Calculations on RbLaO2 in R-3m with r2SCAN yield a number of electrons in occupied 4p states per Rb atom of 5.9, a mean energy of the filled rubidium 4p states measured from the valence band edge of -10.05 eV, a number of electrons in occupied 5d states per La atom of 1.2, a mean energy of the filled lanthanum 5d states measured from the valence band edge of -1.33 eV, a number of electrons in occupied 4f states per La atom of 0.2 and a mean energy of the filled lanthanum 4f states measured from the valence band edge of -0.51 eV.

Calculations on Ba6As2I3Cl in C2/m with r²SCAN+rVV10 yield a number of electrons in occupied 5p states per Ba atom of 6.0, an occupied Ba 5p band center relative to the Fermi level of -14.83 eV, a number of electrons in occupied 4s states per As atom of 1.8, an occupied As 4s band center relative to the Fermi level of -10.16 eV, a number of electrons in occupied 4p states per As atom of 5.0 and an occupied As 4p band center relative to the Fermi level of -2.27 eV.

Calculations on Rb2KRhF6 in I4/m with r2SCAN yield a number of electrons in occupied 4p states per Rb atom of 6.0, a mean energy of the filled rubidium 4p states measured from the valence band edge of -9.80 eV, a number of electrons in occupied 3p states per K atom of 6.0, a mean energy of the filled potassium 3p states measured from the valence band edge of -12.01 eV, a number of electrons in occupied 4d states per Rh atom of 7.1 and a mean energy of the filled rhodium 4d states measured from the valence band edge of -1.77 eV.

Calculations on La5In3S in P-1 with r2SCAN yield a number of electrons in occupied 5d states per La atom of 2.1, an occupied La 5d band center relative to the Fermi level of -1.70 eV, a number of electrons in occupied 4f states per La atom of 0.1, an occupied La 4f band center relative to the Fermi level of -1.27 eV, a number of electrons in occupied 5s states per In atom of 1.2 and an occupied In 5s band center relative to the Fermi level of -5.13 eV.

Calculations on Ba8AuSn2 in C2/m with r2SCAN yield a number of electrons in occupied 5p states per Ba atom of 6.0, an occupied Ba 5p band center relative to the Fermi level of -14.60 eV, a number of electrons in occupied 5d states per Au atom of 9.8, an occupied Au 5d band center relative to the Fermi level of -4.37 eV, a number of electrons in occupied 5s states per Sn atom of 1.8 and an occupied Sn 5s band center relative to the Fermi level of -6.75 eV.

Calculations on Nd5Fe2B6 in R-3m with r2SCAN yield a number of electrons in occupied 5d states per Nd atom of 2.3, an occupied Nd 5d band center relative to the Fermi level of -1.66 eV, a number of electrons in occupied 3d states per Fe atom of 6.7, an occupied Fe 3d band center relative to the Fermi level of -2.17 eV, a number of electrons in occupied 2p states per B atom of 2.4 and an occupied B 2p band center relative to the Fermi level of -4.31 eV.

With r2SCAN, we obtain for Sr3ScAl2O8 in C2/c a number of electrons in occupied 3d states per Sc atom of 1.2, a mean energy of the filled scandium 3d states measured from the valence band edge of -2.36 eV, a number of electrons in occupied 3p states per Al atom of 0.7, a mean energy of the filled aluminum 3p states measured from the valence band edge of -2.66 eV, a number of electrons in occupied 2p states per O atom of 5.2 and a mean energy of the filled oxygen 2p states measured from the valence band edge of -1.74 eV.

With r2SCAN, we obtain for Nb2Mn3Ru in P63/mmc a number of electrons in occupied 4d states per Nb atom of 4.3, an occupied Nb 4d band center relative to the Fermi level of -2.04 eV, a number of electrons in occupied 3d states per Mn atom of 5.6, an occupied Mn 3d band center relative to the Fermi level of -2.78 eV, a number of electrons in occupied 4d states per Ru atom of 7.4 and an occupied Ru 4d band center relative to the Fermi level of -2.89 eV.

With r²SCAN+rVV10, we obtain for C10H8N2S2 in P2_1/c a number of electrons in occupied 2p states per C atom of 2.7, a mean energy of the filled carbon 2p states measured from the valence band edge of -5.28 eV, a number of electrons in occupied 1s states per H atom of 0.6, a mean energy of the filled hydrogen 1s states measured from the valence band edge of -5.57 eV, a number of electrons in occupied 2p states per N atom of 3.6 and a mean energy of the filled nitrogen 2p states measured from the valence band edge of -3.90 eV.

Calculations on Zr2RhZn in P4/mmm with r2SCAN yield a number of electrons in occupied 4d states per Zr atom of 3.2, an occupied Zr 4d band center relative to the Fermi level of -2.32 eV, a number of electrons in occupied 4d states per Rh atom of 8.3, an occupied Rh 4d band center relative to the Fermi level of -3.10 eV, a number of electrons in occupied 3d states per Zn atom of 9.9 and an occupied Zn 3d band center relative to the Fermi level of -7.53 eV.

Calculations on Ni2RhSn4 in R-3m with r2SCAN yield a number of electrons in occupied 3d states per Ni atom of 8.9, an occupied Ni 3d band center relative to the Fermi level of -2.01 eV, a number of electrons in occupied 4d states per Rh atom of 8.5, an occupied Rh 4d band center relative to the Fermi level of -2.39 eV, a number of electrons in occupied 5s states per Sn atom of 1.5 and an occupied Sn 5s band center relative to the Fermi level of -7.50 eV.

With r2SCAN, we obtain for Rb4CdV5O15Cl in P4 a number of electrons in occupied 4p states per Rb atom of 6.0, a mean energy of the filled rubidium 4p states measured from the valence band edge of -8.22 eV, a number of electrons in occupied 4d states per Cd atom of 10, a mean energy of the filled cadmium 4d states measured from the valence band edge of -5.83 eV, a number of electrons in occupied 3d states per V atom of 2.9 and a mean energy of the filled vanadium 3d states measured from the valence band edge of -3.04 eV.

Calculations on Ca2LaAl in P4mm with r2SCAN yield a number of electrons in occupied 5d states per La atom of 2.5, an occupied La 5d band center relative to the Fermi level of -1.20 eV, a number of electrons in occupied 4f states per La atom of 0.1, an occupied La 4f band center relative to the Fermi level of -0.90 eV, a number of electrons in occupied 3p states per Al atom of 2.4 and an occupied Al 3p band center relative to the Fermi level of -1.44 eV.

With r2SCAN, we obtain for Ba2SbO2Se2 in I4/mmm a number of electrons in occupied 5p states per Ba atom of 6.0, an occupied Ba 5p band center relative to the Fermi level of -12.60 eV, a number of electrons in occupied 5s states per Sb atom of 1.5, an occupied Sb 5s band center relative to the Fermi level of -8.50 eV, a number of electrons in occupied 5p states per Sb atom of 1.6 and an occupied Sb 5p band center relative to the Fermi level of -5.01 eV.

Calculations on Sr2IrPd3As4 in P-4m2 with r2SCAN yield a number of electrons in occupied 4p states per As atom of 3.8 and an occupied As 4p band center relative to the Fermi level of -3.93 eV.

With r²SCAN+rVV10, we obtain for Hg2TeSe in I-42d a number of electrons in occupied 5d states per Hg atom of 10, an occupied Hg 5d band center relative to the Fermi level of -6.92 eV, a number of electrons in occupied 5s states per Te atom of 1.9, an occupied Te 5s band center relative to the Fermi level of -11.28 eV, a number of electrons in occupied 5p states per Te atom of 4.8 and an occupied Te 5p band center relative to the Fermi level of -2.38 eV.

With r²SCAN+U, we obtain for BaCo2(PO4)2 in P21/c a number of electrons in occupied 2p states per O atom of 5.1 and a mean energy of the filled oxygen 2p states measured from the valence band edge of -3.47 eV.

With r²SCAN+rVV10, we obtain for Cs2Li2PaSe4 in C2/m a number of electrons in occupied 5p states per Cs atom of 6.0, a mean energy of the filled cesium 5p states measured from the valence band edge of -9.54 eV, a number of electrons in occupied 6d states per Pa atom of 2.4, a number of electrons in occupied 5f states per Pa atom of 1.8, a mean energy of the filled protactinium 5f states measured from the valence band edge of -0.99 eV and a number of electrons in occupied 4p states per Se atom of 4.9.

Calculations on Pt2Ag3Au4 in C2/m with r2SCAN yield a number of electrons in occupied 5d states per Pt atom of 9.2, an occupied Pt 5d band center relative to the Fermi level of -2.38 eV, a number of electrons in occupied 4d states per Ag atom of 9.8, an occupied Ag 4d band center relative to the Fermi level of -4.45 eV, a number of electrons in occupied 5d states per Au atom of 9.8 and an occupied Au 5d band center relative to the Fermi level of -4.21 eV.

Calculations on Mn5W(PO4)6 in P1 with r²SCAN+U yield a number of electrons in occupied 3d states per Mn atom of 5.0, a mean energy of the filled manganese 3d states measured from the valence band edge of -3.41 eV, a number of electrons in occupied 5d states per W atom of 3.0, a mean energy of the filled tungsten 5d states measured from the valence band edge of -7.28 eV, a number of electrons in occupied 3p states per P atom of 1.0 and a mean energy of the filled phosphorus 3p states measured from the valence band edge of -6.58 eV.

With r2SCAN, we obtain for MnFe2AlC in C2/m a number of electrons in occupied 3d states per Mn atom of 5.7, an occupied Mn 3d band center relative to the Fermi level of -2.60 eV, a number of electrons in occupied 3d states per Fe atom of 6.6, an occupied Fe 3d band center relative to the Fermi level of -2.86 eV, a number of electrons in occupied 3p states per Al atom of 2.6 and an occupied Al 3p band center relative to the Fermi level of -3.50 eV.

Calculations on TiMoGa6 in P4/mmm with r2SCAN yield a number of electrons in occupied 3d states per Ti atom of 3.2, an occupied Ti 3d band center relative to the Fermi level of -1.90 eV, a number of electrons in occupied 4d states per Mo atom of 5.5, an occupied Mo 4d band center relative to the Fermi level of -2.78 eV, a number of electrons in occupied 4s states per Ga atom of 1.0 and an occupied Ga 4s band center relative to the Fermi level of -7.10 eV.

With r²SCAN+rVV10, we obtain for SrPtAuBi2 in P21/m a number of electrons in occupied 5d states per Pt atom of 9.2, an occupied Pt 5d band center relative to the Fermi level of -3.34 eV, a number of electrons in occupied 5d states per Au atom of 9.7, an occupied Au 5d band center relative to the Fermi level of -4.66 eV, a number of electrons in occupied 6s states per Bi atom of 1.8 and an occupied Bi 6s band center relative to the Fermi level of -11.20 eV.

With r2SCAN, we obtain for Mg4In7Bi in C2/m a number of electrons in occupied 5s states per In atom of 1.4, an occupied In 5s band center relative to the Fermi level of -4.99 eV, a number of electrons in occupied 5p states per In atom of 2.2, an occupied In 5p band center relative to the Fermi level of -3.24 eV, a number of electrons in occupied 6s states per Bi atom of 1.8 and an occupied Bi 6s band center relative to the Fermi level of -10.81 eV.

Calculations on NaIrO3 in Cmcm with r2SCAN yield a number of electrons in occupied 5d states per Ir atom of 6.4, an occupied Ir 5d band center relative to the Fermi level of -4.15 eV, a number of electrons in occupied 2p states per O atom of 4.9 and an occupied O 2p band center relative to the Fermi level of -4.18 eV.

With r2SCAN, we obtain for ScMg2Pd2Zn2 in C2/m a number of electrons in occupied 3d states per Sc atom of 1.9, an occupied Sc 3d band center relative to the Fermi level of -2.39 eV, a number of electrons in occupied 4d states per Pd atom of 9.5, an occupied Pd 4d band center relative to the Fermi level of -3.54 eV, a number of electrons in occupied 3d states per Zn atom of 10 and an occupied Zn 3d band center relative to the Fermi level of -7.58 eV.

With r2SCAN, we obtain for LaYAgAu in F-43m a number of electrons in occupied 5d states per La atom of 2.5, an occupied La 5d band center relative to the Fermi level of -2.22 eV, a number of electrons in occupied 4f states per La atom of 0.2, an occupied La 4f band center relative to the Fermi level of -2.03 eV, a number of electrons in occupied 4d states per Y atom of 1.9 and an occupied Y 4d band center relative to the Fermi level of -2.13 eV.

With r2SCAN, we obtain for BaMg2NiIn in P4/mmm a number of electrons in occupied 5p states per Ba atom of 6.0, an occupied Ba 5p band center relative to the Fermi level of -14.02 eV, a number of electrons in occupied 3d states per Ni atom of 9.1, an occupied Ni 3d band center relative to the Fermi level of -1.92 eV, a number of electrons in occupied 5s states per In atom of 1.6 and an occupied In 5s band center relative to the Fermi level of -5.50 eV.

Calculations on LaEuBr4 in C2/c with r²SCAN+rVV10 yield a number of electrons in occupied 5d states per La atom of 1.8, an occupied La 5d band center relative to the Fermi level of -4.01 eV, a number of electrons in occupied 4f states per La atom of 0.2, an occupied La 4f band center relative to the Fermi level of -3.08 eV, a number of electrons in occupied 5d states per Eu atom of 0.9 and an occupied Eu 5d band center relative to the Fermi level of -6.27 eV.

Calculations on Cs4IrH6 in R-3c with r²SCAN+rVV10 yield a number of electrons in occupied 5p states per Cs atom of 6.0, an occupied Cs 5p band center relative to the Fermi level of -10.82 eV, a number of electrons in occupied 5d states per Ir atom of 8.2, an occupied Ir 5d band center relative to the Fermi level of -3.12 eV, a number of electrons in occupied 1s states per H atom of 1.4 and an occupied H 1s band center relative to the Fermi level of -4.37 eV.

With r2SCAN, we obtain for Sr6Os2ON6 in R-3 a number of electrons in occupied 5d states per Os atom of 5.9, an occupied Os 5d band center relative to the Fermi level of -4.36 eV, a number of electrons in occupied 2p states per O atom of 5.4, an occupied O 2p band center relative to the Fermi level of -3.65 eV, a number of electrons in occupied 2p states per N atom of 4.3 and an occupied N 2p band center relative to the Fermi level of -3.83 eV.

With r2SCAN, we obtain for ScHfIr in Pnma a number of electrons in occupied 3d states per Sc atom of 1.7, an occupied Sc 3d band center relative to the Fermi level of -1.97 eV, a number of electrons in occupied 5d states per Hf atom of 3.1, an occupied Hf 5d band center relative to the Fermi level of -2.38 eV, a number of electrons in occupied 5d states per Ir atom of 8.0 and an occupied Ir 5d band center relative to the Fermi level of -3.11 eV.